First-principles data

- monoclinic gallium oxide, beryllium-carbon pair (BeGa–CO), charge 0, spin 1/2, on the Ga site with 4 O at a mean 1.84 Å and the O site with 3 Ga at a mean 1.87 Å, about C1 symmetry, nucleus: C with 1 O at 1.47 Å and 2 Ga at 1.96 to 1.99 Å, part of the defect and with the most spin: PBEsol on HSE06 geometries (remark: this charge is never the stable one) ¹³C Fermi contact term a 92.4 MHz, dipolar ¹³C hyperfine coupling constant T (A∥ = a_iso + 2T) 65.3 MHz, Voronoi spin population of the atom 0.671 electrons